| compound | system | method | remark | result |
|---|---|---|---|---|
| bare TiSi2 (001) substrate (C54 phase) | Si atom (in SiH2; bonded to 2 H, and to 2 Si and 2 Ti of the surface) of reacted SiH3Cl (split into SiH3 (on Si and Ti) and Cl (on Ti)), θ = 0.64 nm⁻² | r2SCAN+rVV10 | the thin slab distorts; the surface is metastable, as it has a lower form; other products may be lower | distance from Si to its nearest bonded H neighbour 1.48 Å; max. Si-H bond distance 1.72 Å; silicon–silicon bond length to the surface 2.33 Å; silicon–titanium bond distance to the surface 2.88 Å; vertical position with respect to the top non-H surface atom prior to adsorption 1.6 Å |
| amorphous HfO2 surface with OH at an areal density of 6.7 nm⁻² | Si atom (in SiH3; bonded to 3 H, and to O of the surface) of reacted SiH3Cl (split into SiH3 (on O) and Cl (on Hf)), θ = 0.84 nm⁻² | r2SCAN+rVV10 | one small patch, and a learned potential made the glass; other products may be lower | distance from Si to its nearest bonded H neighbour 1.48 Å; max. Si-H bond distance 1.49 Å; silicon–oxygen bond distance to the surface 1.65 Å; vertical position with respect to the top non-H surface atom prior to adsorption 1.6 Å |